Computed values

Within ωB97M-V/C-PCM//B3LYP-D4, the cleavage of the Si–Si bond in the Si cluster model SiH(SiH3)F-SiH3 by aqueous OH⁻ (explicit solvation by 3 further H2O, 1 mol dm⁻³ etchant, by an associative mechanism) (remark: this method missed its lab check) is found to have a Gibbs free energy of the reactant complex relative to the separated reactants at 25 °C of 36.3 kJ/mol, a ΔG for forming the first intermediate, an adduct, from the separate reactants at 25 °C of -23.6 kJ/mol, a relative Gibbs energy of TS2 (Si-Si cleavage, 25 °C, separated reactants = 0) of -1.7 kJ/mol, a Gibbs energy of the 2nd intermediate with respect to the infinitely separated reactants at 25 °C (bond ruptured, new group attached to the centre) of -9.7 kJ/mol and a ΔG(separated reactants → product complex) at 25 °C of -119.1 kJ/mol.

Within ωB97M-V//ωB97X-D3(BJ), gaseous IrMeF3⁺ (singlet, cation of: trifluoro(methyl)iridium) is found to have a ΔE_elec(triplet − singlet) of 0.19 eV.

Within ωB97M(2)//PBE0-D3(BJ), the gas-phase reaction Zn(iPr)2 + H2O → Zn(iPr)(OH) + C3H8 (remark: not checked against measurements; the barrier from the reactants' complex may be much higher) is found to have an enthalpy of activation at 298 K (one step, relative to separated reactants) of 78.2 kJ/mol.

Randomly placed Si atoms on Pt sites in PtSi [Pnma] (12.0 per 100 lattice sites, or 24% of the Pt sites, atoms at rest, averaged over directions) was studied in PBEsol + Kubo-Greenwood (remark: not checked against measurements; the perfect host distorts too; part may come from the host's own distortion; the lattice partly rebuilt itself on relaxing; a cell changed shape, which a film might not allow; not fully relaxed), where its ρ_res equals 204 μΩ cm and its ρ_res/c (c = defect concentration) equals 17 μΩ cm per % of sites.

an isolated neutral Co–Pt atom pair (lowest electronic state found, head-on collision, vs. center-of-mass energy) was studied in scalar-relativistic Hartree-Fock (remark: not checked against measurements; lacks spin-orbit coupling, which matters here), where its classical turning point at 3 eV equals 1.868 Å, its classical turning point at 10 eV equals 1.626 Å, its classical turning point at 30 eV equals 1.373 Å and its classical turning point at 100 eV equals 1.091 Å.

Glide on (10-10) with slip vector 1/3[-12-10] in ZnO [P6_3mc, no. 186] (p-type with p = 10×10²⁰ /cm³, glide between planes spaced 1.87 Å) was studied in PBEsol on r²SCAN geometries (remark: not checked against measurements), where its unstable stacking-fault energy, relaxed only along the normal equals 1100 mJ/m².

an isolated slab with 8 metal-atom layers built from bulk ferroelectric Pca21 Hf0.5Zr0.5O2 in the (101) orientation (polar axis c, Hf and Zr in alternate planes, with 1 × (O replaced by N on the positive face and H⁺ added on the negative face) per 37 Å² cell) was studied in r²SCAN+rVV10 (remark: not checked against measurements; sensitive to the arrangement of H), where its ΔE_vac (P+ surface minus P− surface) equals 0.37 eV and its Δ(E_vac − E_VBM) relative to the bare film (bulk VBM, mean of the two faces) equals -0.41 eV.

the elementary step *SiClOC(CH3)(CHC(CH3)(O)) → *SiOC(CH3)(CHC(CH3)(O)) + *Cl over Ru/Si-terminated RuSi(110) (CsCl type) was studied in RPBE//rev-vdW-DF2, where its energy barrier for the surface reaction from the adsorbed initial state equals 0.61 eV.

the reaction (Cp)* → CHCHCHCHCH* on Al/Rh-terminated RhAl(110) was studied in RPBE//rev-vdW-DF2, where its energy barrier for the surface reaction from the adsorbed initial state equals 1.75 eV.

Within r²SCAN+rVV10, a 4-atom Pt cluster on bare monoclinic HfO2(-111) (unreacted with the surface) (remark: this method missed its lab check) is found to have an energy of the heaped or upright form less the flat-lying form of -0.63 eV.

one Cu atom on a free-standing octahedral (1T) ZrS2 monolayer missing one S atom from the upper face and a nearest S atom from the lower face was studied in RPBE on r²SCAN+rVV10 geometries (remark: the same calculation in r2SCAN+rVV10 missed its lab check; the empty opening is metastable), where its E_b at the lowest-energy site, relative to the free atom (positive = bound) equals 2.75 eV, its E_TS − E_free atom for penetration through the sheet equals -1.76 eV, its energy relative to an adatom on the pristine sheet at its deepest site equals -0.43 eV and its energy at the top of the pass-through path measured from the adatom state on the pristine monolayer equals 0.56 eV.

an extra Ba atom in amorphous SiO2 (charge 0, mean over cells' lowest sites) was studied in r²SCAN+rVV10 on r²SCAN geometries (remark: not checked against measurements; a learned potential made the glass), where its insertion energy relative to bulk Ba equals -1.16 eV and its solution energy relative to a free Ba atom equals -3.36 eV.

Within DFT-LDA, wurtzite AlN with La on 8.33% of the cation sites ((0001) film at -1% biaxial strain, one quasi-random Al44La4N48 cell) (remark: not checked against measurements) is found to have a v_L along c at constant D of 9.74 km s⁻¹.

Within LAK + Boltzmann transport with a constant mean free path, Mg3TiNi2 [Fd-3m] (r2SCAN structure) (remark: the same calculation in r2SCAN missed its lab check) is found to have an apparent carrier concentration from the magnitude of the mean Hall coefficient at 295 K of 2.38 ×10²² cm⁻³ and a μ_H(295 K) per nm of mean free path of 1.16 cm²/(V s).

Within ωB97X-D3(BJ), gaseous SO2I2⁺ (doublet, in loosely held pieces, cation of: diiododioxosulfur) is found to have a Hirshfeld atomic charge of S of 0.58 e, a lowest O Hirshfeld atomic charge of -0.23 e, a Hirshfeld charge of the most positive oxygen atom of -0.20 e, a lowest I Hirshfeld atomic charge of 0.42 e, a Hirshfeld charge of the most positive iodine atom of 0.43 e and a Hirshfeld spin on S of 0.00.

aqueous [In(C2H8N2)2(H2O)2]³⁺ (octahedral, singlet, ligand bound by 4 amine N; ligand, in any protonation state: ethylenediamine) was studied in B3LYP-D4/C-PCM with no outer waters, where its O–H bond length for the most positively charged H equals 0.973 Å, its zero-point energy equals 735.7 kJ/mol and its CN(In) equals 6.

The band of the Sb-H stretch of SbH2 bonded to Si (2 modes per cell) at the reacting site after the step SbH3(g) → SbH2* + H* (at two bonded surface atoms (bare Si and bare Si)) on Si(110) surface with all other sites capped by H (computational cell 1.3 nm² in area) was studied in rev-vdW-DF2 (remark: the product may have lower forms), where its harmonic vibrational frequency (intensity-weighted average) equals 1833 cm-1.

the reaction Si(CH3)3(OC(CF3)(CHC(CF3)(O)))* → hfac* + Si(CH3)3* on Ru(0001) (hfac: hexafluoroacetylacetonate) was studied in RPBE//rev-vdW-DF2 (remark: the reactant is unbound in this method, so this means little), where its energy barrier for the surface reaction from the adsorbed initial state equals 1.38 eV.

Within ωB97M-V/SMD//B3LYP-D4, the aqueous silicon oxynitride etch step in which water breaks the Si-O bond of the model cluster SiF3-OSi(NH2)3 with the help of H3PO4 (explicit solvation by 3 further H2O, 1 mol dm⁻³ etchant, by an associative mechanism) (remark: this method missed its lab check) is found to have an electronic energy of the reactant complex relative to the isolated reactants of -67.7 kJ/mol, a first-intermediate (adduct) electronic energy relative to the free reactants of -91.8 kJ/mol, an electronic energy of TS2 (Si–O bond formation) relative to separated reactants of -72.4 kJ/mol, an INT2 (adduct) electronic energy relative to infinitely separated reactants of -110.9 kJ/mol, a relative electronic energy of TS3 (H transfer, separated reactants set to zero) of -106.0 kJ/mol and an electronic energy of INT3 (adduct) relative to the separated reactants of -108.5 kJ/mol.

the reaction Ir(acac)(CO)2* → Ir(acac)(CO)* + CO* on Ir(111) precovered with 6.2 CH3 per nm² (1.61 nm² cell, acac: acetylacetonate) was studied in r²SCAN+rVV10//rev-vdW-DF2 (remark: the same calculation in rev-vdW-DF2 missed its lab check on clean surfaces' barriers), where its energy barrier for the surface reaction from the adsorbed initial state equals 0.44 eV, its transition-state energy referenced to the vapour-phase reactant equals -1.92 eV and its coverage-induced shift of the transition-state energy from its clean-surface value, both relative to the gas phase equals 1.30 eV.

Within r²SCAN+rVV10//rev-vdW-DF2, the reaction Rh(C2H4)2Cp(g) + 5/4 (CH3)3CNH2(g) → Rh(s) + 51/8 C2H4(g) + 5/4 HCN(g) (remark: this method missed its lab check, putting depositions too far uphill) is found to have a ΔE_el for the reaction of 5.98 eV, a ΔG_rxn (200 °C, each gas at 1 bar) of 1.30 eV, a ΔG_rxn (300 °C, each gas at 1 bar) of 0.43 eV and a ΔG_rxn (400 °C, each gas at 1 bar) of -0.43 eV.

a free-standing (112)-oriented anatase TiO2 film (I41/amd, 8 cation layers thick) (pristine surface) was studied in r²SCAN+rVV10 (remark: not checked against measurements), where its mean surface M–(μ_2-O) bond distance equals 1.84 Å, its average Bader charge on surface O atoms bonded to 2 cations equals -1.08 e, its mean surface M–(μ_3-O) bond distance equals 1.95 Å and its average Bader charge on surface O atoms bonded to 3 cations equals -1.14 e.

layered hexagonal AlN doped with 16.7 cat% Gd, held flat (epitaxially strained to the (0001) plane of the wurtzite phase at 0% biaxial strain, single Al40Gd8N48 SQS) was studied in DFT (PBEsol) (remark: the same calculation in HSE06 missed its lab check; 4f levels left out), where its calculated band gap E_g (counting any defect levels) equals 1.96 eV.

Within r2SCAN meta-GGA, an O atom (bonded to 2 In and 2 Ga; 2.90 Å from the defect) at an O vacancy holding one H (charge +1; as H on metal; the missing O was bonded to 2 In and 1 Ga; nearest metals Ga at 1.8 Å, In at 2.6 Å, In at 2.6 Å, Ga at 2.9 Å and In at 3.6 Å) in amorphous indium-gallium oxide (3:1 In:Ga) (remark: not checked against measurements; a learned potential made the glass; without the cell's charged background, about 0.2 eV higher per unit of positive charge; with the core hole its sign may differ) is found to have an O 1s XPS binding energy shift (initial-state approximation) referenced to the mean of all O sites in the defect-free film of 0.47 eV and an O 1s binding energy shift in the initial-state approximation, relative to the same atom without the defect of 0.05 eV.